1. KNbO2S (space group P4mm): MACE-MPA-0 (machine-learned potential) bulk modulus 64 GPa